Computed values

## Ta3CN2 (Amm2, #38), (010) facet, 9.2-Å-thick slab
r2SCAN results
DOS near EF (about ±0.2 eV): 0.415 states/eV per atom

## MgHg2, slab model of the (001) surface, ca. 14 Å thick, in the ordered crystal's own setting
revPBE results
DOS near EF (about ±0.2 eV): 0.384 states/eV per atom

## Pt2Mo-type VNi2 (Immm, #71)
LDA results
DOS near EF (about ±0.2 eV): 0.898 states/eV per atom
mean carrier speed at the Fermi energy: 3.360 10⁵ m/s

## rock-salt zirconium(III) nitride (Fm-3m, #225), (001) facet, 6.8-Å-thick slab
PBE results
DOS near EF (about ±0.2 eV): 0.318 states/eV per atom

## Hf2CN (P4/mmm, #123), (110) facet, 6.8-Å-thick slab
PBE results
DOS near EF (about ±0.2 eV): 0.254 states/eV per atom

## WCrSi4 (C2/m, #12), (100) facet, 11.5-Å-thick slab
r2SCAN results
remark: doubtful
DOS near EF (about ±0.2 eV): 0.396 states/eV per atom

## YNbSe4 (P2/m, #10), freestanding sheet, number of layers: 2
PBE+D3(BJ) results
remark: doubtful
DOS near EF (about ±0.2 eV): 0.168 states/eV per atom

## TaNbB2 (Amm2)
AM05 results
DOS near EF (about ±0.2 eV): 0.225 states/eV per atom

## Si5C (Imm2), (100) surface, 5.3 Å film
SCAN results
DOS near EF (about ±0.2 eV): 0.508 states/eV per atom

## L12 LaPd3 (Pm-3m, #221), (111) facet, 9.6-Å-thick slab
PBE results
DOS near EF (about ±0.2 eV): 0.356 states/eV per atom

## Ta2NbN3 (Ima2, #46), (010) facet, 8.9-Å-thick slab
PBE results
DOS near EF (about ±0.2 eV): 0.516 states/eV per atom

## CrSi2 (chromium disilicide) (I4/mmm, #139), (110) facet, 4.3-Å-thick slab
PBEsol results
remark: doubtful
DOS near EF (about ±0.2 eV): 0.940 states/eV per atom

## VSnSe4 (P2/m, #10)
PBE+D3(BJ) results
DOS near EF (about ±0.2 eV): 0.563 states/eV per atom
electron spin polarization in an energy window around EF: 50.75 %
largest local spin magnetic moment μ_spin: 0.937 Bohr magnetons

## PtCuAl3 (P3m1, #156), (11-20) facet, 6.4-Å-thick slab
PBE results
DOS near EF (about ±0.2 eV): 0.344 states/eV per atom

## CoCu2 (Fm-3m, #225), (110) facet, 9.8-Å-thick slab
PBE results
DOS near EF (about ±0.2 eV): 1.185 states/eV per atom
electron spin polarization in an energy window around EF: -77.83 %
largest local spin magnetic moment μ_spin: 1.825 Bohr magnetons

## MnAs (Pnma), (001) surface, 6.0 Å film
PBEsol results
DOS near EF (about ±0.2 eV): 0.774 states/eV per atom
electron spin polarization in an energy window around EF: -30.49 %
largest local spin magnetic moment μ_spin: 2.746 Bohr magnetons